First-principles data

1. hydroxylated α-Al2O3(0001), with 15.3 bridging OH per nm², reaction O-H* + GeMe4 → O-GeMe3* + CH4 (first ligand exchange), 1.37 nm² cell: rev-vdW-DF2//r2SCAN+rVV10 (remark: r2SCAN+rVV10 missed its lab check on barriers) energy barrier relative to the adsorbed reactants 2.45 eV, E(TS) − E(separated reactants) 2.05 eV, back-reaction barrier from the surface-bound products 1.57 eV, overall barrier height including desorption, max(Ej − Ei) over all states i and later states j 2.45 eV
2. Fe_5 cluster supported on bare rutile TiO2(110), most favorable adsorption geometry found, cluster unreacted with the surface: DFT-PBEsol (remark: the same calculation in r2SCAN+rVV10 missed its lab check; depends on the slab's thickness) energy released per atom when isolated adatoms aggregate into the cluster (positive if exothermic) 0.55 eV, binding energy of one atom to the rest of the adsorbed cluster, relative to an isolated adatom (positive if bound) 0.70 eV, formation energy per atom with respect to bulk metal 1.74 eV, average binding energy per atom of the supported cluster, free-atom reference (positive = bound) 3.91 eV, E_3 + E_2 − EN (adsorbed clusters, N the total number of atoms) 1.67 eV
3. pre-reaction complex of the gas-phase ligand exchange WH3Cl3 + BH3 → WH4Cl2 + BH2Cl, spin multiplicity 1: ωB97X-D3(BJ) Mayer bond order of the additional H–B bond between the two reactants 0.54, Hirshfeld group charge Q of the atoms originating from the first reactant -0.04 e
4. the intermediate in the aqueous cleavage of the Si-C bond of SiF3-CH2SiH3 (a cluster model of SiC or SiCO) by HF with H3O⁺, 3 further explicit waters, etchant at 1 mol/L, its parts already together, associative path; at this point: adduct: ωB97M-V/SMD//B3LYP-D4 Wiberg bond order between the central Si and the leaving C 0.79, net atomic charge of the silicon centre from intrinsic atomic orbitals 1.94 e, q_IAO(leaving C) -1.13 e
5. O vacancy near the a-SiO2/monolayer-MoS2 interface, 8.0 Å into the amorphous SiO2 from interface 1, total charge 0, reaction: Si-Si + a free H atom → Si• + H-Si, or a bridge of H: HSE06+D3(BJ) (remark: one path at one site in one model; may include a change elsewhere in the stack; not checked against measurements) initial-state energy referenced to the neutral site and a free hydrogen atom 0.05 eV, saddle-point energy relative to the neutral site and a free H atom 0.09 eV, E_final (ref. neutral site + isolated H atom) -1.52 eV
6. amorphous Ga-Zn oxide (Ga:Zn = 1:1), Zn atom (bonded to 4 O; 2.66 Å from the defect) at interstitial H (charge -1; as a hydroxyl; nearest metals Ga at 2.3 Å, Zn at 2.4 Å, Zn at 2.6 Å, Zn at 2.7 Å and Zn at 2.9 Å): DFT-r2SCAN (remark: such values missed their lab check; a learned potential made the glass; metals trap two of the electrons) C_Q(⁶⁷Zn) 31.0 MHz, asymmetry ηQ of the quadrupole coupling tensor 0.37
7. hexagonal gallium(III) nitride, Na replacing Ga (Na_Ga), charge state -1, Cs symmetry, close to C3v: RPBE at r2SCAN's lattice ⟨d(Na–N)⟩ over 4 N neighbors of the defect Na 2.189 angstrom
8. tetragonal (P42/nmc) Hf0.5Zr0.5O2 with La on 12.5% of the cation sites, Ti on 6.25% of the cation sites and compensating vacancies on 3.12% of the O sites, stress-free, one quasi-random Hf13Zr13La4Ti2O62 cell: r2SCAN+rVV10 (remark: not checked against measurements; the tetragonal cell is distorted, and is tetragonal only on average) Hill bulk modulus, BH 194 GPa, arithmetic mean of the Voigt and Reuss shear moduli 76 GPa
9. reaction of SiI3CH3 with HI to form SiI4 and CH4 in the gas phase: transition-state theory with Eckart tunneling on r2SCAN-D4//ωB97X-D3(BJ) (remark: the same calculation in ωB97M-V missed its lab check on rates) log10 of the high-pressure-limit rate constant (cm³ molecule⁻¹ s⁻¹) at 100 °C -42.4, log10 of the high-pressure-limit rate constant (cm³ molecule⁻¹ s⁻¹) at 200 °C -36.3, log10 of the high-pressure-limit rate constant (cm³ molecule⁻¹ s⁻¹) at 300 °C -32.4, log10 of the high-pressure-limit rate constant (cm³ molecule⁻¹ s⁻¹) at 400 °C -29.6
10. surface reaction MoO2Cl2_ads → MoOCl2_ads + O_ads on Mo(321) with 5.4 × 10¹⁴ cm⁻² of preadsorbed Si, A = 1.11 nm²: rev-vdW-DF2 (remark: this method missed its lab check on clean surfaces' barriers; it may split as it lands) forward activation barrier from the adsorbed reactant 0.33 eV
11. diamond cubic elemental silicon, pair made of substitutional Sn and substitutional Au (Sn_Si–Au_Si), charge +1, spin 1, about C3v symmetry, nucleus: Au with 3 Si at 2.42 Å and 1 Sn at 2.70 Å, part of the defect and with the most spin: DD-PBE0 on HSE06 geometries (remark: the ground state is unsure) integrated spin magnetization in the atom's Voronoi volume 0.290 electrons
12. NiAl (space group Pm-3m), Cr migration by the vacancy mechanism, on Ni's site, paired with a vacancy of Ni: RPBE on r2SCAN geometries (remark: not checked against measurements; an upper bound; activation energies built on it missed their lab check) activation energy for migration in three dimensions 2.48 eV, energy of the highest solute–vacancy exchange transition state above the lowest-energy solute–vacancy pair 2.08 eV
13. AbbA BcA PtSSe/GaS bilayer, PtSSe on top with its S plane facing GaS, then Pt, then Se, site order bottom to top, uppercase = anion, coherently strained layers: HSE06 on r2SCAN+rVV10 geometries (remark: not checked against measurements) valence band edge vs. the vacuum level above the top surface (at 0.23 of the way along Γ→K) -5.736 eV, projected weight of the highest-energy valence band state on layer 1 from the bottom 47 %, projected weight of the highest-energy valence band state on layer 2 from the bottom 53 %, CB minimum w.r.t. the vacuum above the top surface (k at 0.46 of Γ→M) -3.850 eV, contribution of layer 1 from the bottom to the conduction band minimum 3 %, contribution of layer 2 from the bottom to the conduction band minimum 97 %
14. hydroxylated monoclinic HfO2(001), with 7.6 bridging OH per nm², N atom (bonded to N) of intact adsorbed N2O, coverage 0.95 per nm²: r2SCAN on r2SCAN+rVV10 geometries Bader charge on N in the ground state 0.47 e
15. aqueous [VF2(OH)2(H2O)2]⁻, octahedral, triplet: ωB97M-V/SMD//B3LYP-D4 with 12 explicit outer waters total intrinsic atomic orbital (IAO) charge on the outer waters -0.30 e
16. pristine wurtzite ZnO(10-10), F atom (bonded to 2 Zn of the surface) of reacted ClF3 (split into ClF2 (on O and Zn) and F (on Zn)), coverage = 0.75/nm2: PBEsol ΔSCF on r2SCAN+rVV10 geometries (remark: its lab check passed, but had no case like this; other products may be lower) binding energy Eb of the fluorine 1s level with respect to the vacuum level of the surface without adsorbates (calibrated to one measured line) 688.87 eV
17. interstitial H near the interface of Al2O3 on In-terminated InP(001), 6.1 Å into the InP from interface 2, the lower cation-terminated (001) face of InP against Al2O3, bonded to 1 P at charge +1, bonded to 1 In at charge -1, Fermi level at the VBM of InP, against H2 molecules: DFT-HSE06 (remark: one site in one model; its depth differs with its charge; not checked against measurements) defect formation energy E_f for q = -1 2.69 eV
18. SiO2(101) (α-cristobalite, OSiMe3: 2.4 nm⁻², OH: 2.4 nm⁻²), S atom (in F3S; bonded to 3 F, and to C of the surface) of reacted SF4 (split into CH3F3S (with CH3 from the slab, with no bond to the surface) and F (on Si)), coverage = 0.61/nm2: r2SCAN+rVV10 (remark: one of several forms of this termination; other products may be lower) shortest S–F bond 1.59 angstrom, S-F bond length (max) 1.73 angstrom, adsorbate–surface S–C bond length 1.79 angstrom, perpendicular height above the outermost heavy atom of the adsorbate-free substrate 0.7 angstrom
19. Ga-site Cu with added H close to the a-SiO2/a-InGaZnO4 interface, 2.8 Å from interface 1 on the amorphous InGaZnO4 side: DFT-HSE06 (remark: one site in one model) total spin magnetization in charge state 0 1 Bohr magnetons, max. Hirshfeld spin per atom (Cu, q = 0) 0.77 Bohr magnetons
20. [Fe(C2H3N3)2(H2O)4]³⁺(aq) ⇌ [Fe(C2H3N3)2(OH)(H2O)3]²⁺(aq) + H⁺(aq), ligand, in any protonation state: 1,2,4-triazole: PBE0-D3(BJ)/SMD//B3LYP-D4 with no outer waters and a literature proton hydration energy (remark: the same calculation in ωB97M-V/SMD missed its lab check; the method's mean absolute error on like measurements is 4.1 log units) −log Ka at 25 °C -5.7
21. amorphous indium zinc oxide with an atomic In:Zn ratio of 1:3, Zn atom (bonded to 4 O; 3.96 Å from the defect) at interstitial H (charge -1; as a hydroxyl; nearest metals In at 2.5 Å, Zn at 2.5 Å, Zn at 2.6 Å, Zn at 2.6 Å and Zn at 2.7 Å): DFT-r2SCAN (remark: not checked against measurements; a learned potential made the glass; it may ionize in a larger cell; metals trap two of the electrons, and in HSE06 such forms are almost never as stable as charge +1; includes a lasting rearrangement of the glass; without the cell's charged background, about 0.2 eV higher per unit of positive charge; with the core hole its sign may differ) initial-state Zn 1s core-level binding energy shift relative to the Zn average in the defect-free film 0.23 eV, initial-state ΔBE(Zn 1s) vs. the same atom without the defect 0.36 eV
22. InAlP2 (space group P-4m2, No. 115), interstitial Ru (Ru_i), at the chemical-potential limit giving the lowest formation energy, Δμ(Ru) = -0.72 eV (elemental reference): r2SCAN with HSE06 band edges (remark: a lower state may be missing; the defect may not keep this charge in a larger cell; an unsure finite-size correction; not checked against measurements) formation energy E_f of the defect with charge +3 for a Fermi level at the top of the valence band 2.57 eV
23. the reaction SiH2I2* → SiHI2* + H* on Ru/Si-terminated CsCl-type RuSi(110) precovered with 7.2 Cl per nm², 0.97 nm² cell: rev-vdW-DF2 (remark: this method missed its lab check on clean surfaces' barriers; the layer rearranges into a higher form than its reference, and a lower one may exist; the surface itself rearranges) reverse activation barrier from the separately adsorbed products 0.88 eV
24. amorphous indium gallium oxide with an atomic In:Ga ratio of 3:1, In atom (bonded to 5 O at 2.10 to 2.19 Å), defect-free, melt-quenched sample 6: HSE06 on r2SCAN geometries (remark: such values missed their lab check, which had only other elements; a learned potential made the glass) C_Q(¹¹⁵In) 287 MHz
25. hydrogen interstitial (H_i) in a-In-Ga-Mg-O with In:Ga:Mg = 1:1:1, Δμ = 0 relative to ½H2, EF = CBM, sample 6 with 154 atoms: HSE06 (relaxed in HSE06) (remark: a learned potential made the glass; not checked against measurements; includes a lasting rearrangement of the glass) formation energy E_f at the most favorable site for OH with two neighboring trapped electrons at charge -1 -0.81 eV
26. amorphous indium gallium oxide with an atomic In:Ga ratio of 1:5, Ga atom (with a share of the trapped electrons; neighbours O at 1.90, 2.07 and 2.23 Å; nearest metal Ga at 2.99 Å; 1.5 Å from the defect) at an O vacancy (charge 0; the missing O was bonded to 3 Ga; nearest metals Ga at 1.5 Å, Ga at 2.0 Å, Ga at 2.1 Å, In at 3.5 Å and Ga at 3.7 Å): HSE06 on r2SCAN geometries (remark: such values missed their lab check; a learned potential made the glass; the sign means little, as η is near 1) nuclear quadrupole coupling constant C_Q of ⁷¹Ga 30.5 MHz, asymmetry ηQ of the quadrupole coupling tensor 0.98
27. amorphous Ga2O3, O atom (bonded to 3 Ga; 2.86 Å from the defect) at interstitial H (charge -1; as H on metal; nearest metals Ga at 1.6 Å, Ga at 2.0 Å, Ga at 3.1 Å, Ga at 3.6 Å and Ga at 3.6 Å): DFT-r2SCAN (remark: such values missed their lab check; a learned potential made the glass; usually not the lowest form at this charge) ¹⁷O NMR quadrupolar coupling parameter C_Q 5.50 MHz, asymmetry ηQ of the quadrupole coupling tensor 0.08
28. Ta(HI)NI3 adsorbed on N-terminated ε-TaN(10-11): rev-vdW-DF2 (remark: some starts fell apart, so it may be short-lived) change in work function due to adsorption of one adsorbate per 1.12 nm² -0.49 eV
29. reaction CO* → C* + O* on Si-terminated ZrSi2(021) (axes c < a < b): rev-vdW-DF2 (remark: this method missed its lab check) forward activation barrier from the adsorbed reactant 0.90 eV, ETS relative to the gas-phase reactant -0.23 eV
30. O_i near the a-HfO2/1L-MoS2 interface, 0.1 Å into the monolayer MoS2 from interface 2, bonded to 3 Hf at charge +2, bonded to 3 Hf at charge -2: HSE06+D3(BJ) (remark: one site in one model; includes a wider rearrangement of the stack; the defect moves or rebonds away from this site; this method missed its lab check; includes rebonding) ΔQ between the relaxed geometries of charge states +2 and 0 9.6 amu^½ Å
31. P-doped 2H-MoSe2 (P63/mmc) with 1.56% of Se sites substituted (5.0×10²⁰ cm⁻³), periodically doped bulk layered solid, neutral dopants, cell held at the pristine r2SCAN+rVV10 size and shape, no spin-orbit interaction: LAK on r2SCAN+rVV10 geometries (remark: not checked against measurements) spin magnetic moment per dopant atom 0.26 Bohr magnetons, P local moment 0.03 Bohr magnetons, magnetic moment on the neighbours of P 0.09 Bohr magnetons
32. amorphous gallium zinc oxide with an atomic Ga:Zn ratio of 5:1, Ga atom (bonded to 4 O; 2.59 Å from the defect) at interstitial H (charge +1; as a hydroxyl; nearest metals Ga at 2.3 Å, Ga at 2.4 Å, Ga at 2.5 Å, Ga at 2.6 Å and Ga at 3.4 Å): LAK on r2SCAN geometries (remark: such values missed their lab check; a learned potential made the glass; includes a lasting rearrangement of the glass) nuclear quadrupole coupling constant C_Q of ⁷¹Ga 22.9 MHz